Computed values

With r²SCAN, we obtain for PdF$_4$ (palladium(IV) fluoride) (#43) a shear modulus of elasticity of 21.3 GPa and a Young's modulus of 54 GPa.